DFT results

| Compound | Space group | System | Method | E_f [eV] |
|---|---|---|---|---|
| AgIn5Hf2(BO3)8 | #2 | neutral missing O atom, O-rich chemical potentials | r2SCAN meta-GGA | 4.62 |
| K3BaSc4AsSe7 | #8 | neutral missing Se atom, Se-rich chemical potentials | r2SCAN meta-GGA | 3.87 |
| Li2Al2VO5 | #12 | neutral missing vanadium atom, V-rich chemical potentials | r²SCAN+U | -0.31 |
| MnV2Se3 | #194 | neutral missing Mn atom, Mn-rich chemical potentials | r2SCAN meta-GGA | 1.22 |
| Mn2TaWN4 | #59 | neutral missing N atom, N-rich chemical potentials | r2SCAN meta-GGA | 1.88 |
| K5Ba3Bi4Hf4O24 | #215 | neutral missing O atom, O-rich chemical potentials | r2SCAN meta-GGA | 0.24 |
| Cu2W4O11Te2 | Ccce | neutral O vacancy, O-rich | r2SCAN meta-GGA | 4.28 |
| Cd3Zn4Al4Se12 | #1 | neutral missing Cd atom, Cd-rich chemical potentials | r2SCAN meta-GGA | 0.88 |
| SrLaCuTe3 | #62 | neutral missing Te atom, Te-rich chemical potentials | r2SCAN meta-GGA | 3.44 |
| CoRu | #51 | neutral missing Co atom, Co-rich chemical potentials | r2SCAN meta-GGA | 1.76 |
| Mn2TiO6 | #136 | neutral missing O atom, O-rich chemical potentials | r2SCAN meta-GGA | 2.68 |
| Co2SiO4 | Fd-3m | neutral O vacancy, O-rich | r²SCAN+U | 5.82 |
| Mg3VS4 | #166 | neutral missing vanadium atom, V-rich chemical potentials | r²SCAN+rVV10 | 1.60 |
| Mn5Ga2B2 | #64 | neutral missing Ga atom, Ga-rich chemical potentials | r2SCAN meta-GGA | 1.64 |
| Ca2YAgAsBr5 | P3m1 | neutral Br vacancy, Br-rich | r²SCAN+rVV10 | 2.36 |
| Pr2PdTiO7 | #74 | neutral missing O atom, O-rich chemical potentials | DFT (PBEsol) | 2.28 |
| KCaAu2As2 | #164 | neutral missing Ca atom, Ca-rich chemical potentials | r2SCAN meta-GGA | 4.55 |
| La4Si4O13 | P-1 | neutral Si vacancy, Si-rich | r2SCAN meta-GGA | 0.70 |
| Ba4Sb2Te | #9 | neutral missing Te atom, Te-rich chemical potentials | r²SCAN+rVV10 | 4.67 |
| CaInN | #186 | neutral missing N atom, N-rich chemical potentials | r²SCAN+rVV10 | 2.80 |
| KFeGe2SiO8 | P-1 | neutral O vacancy, O-rich | r²SCAN+U | 3.43 |
| Mn2Sc3AlO8 | #198 | neutral missing O atom, O-rich chemical potentials | r²SCAN+U | 6.29 |
| Pr2MgPdO6 | P21/c | neutral O vacancy, O-rich | r2SCAN meta-GGA | 3.06 |
| Ag7Nb8O24 | #146 | neutral missing O atom, O-rich chemical potentials | r2SCAN meta-GGA | 1.11 |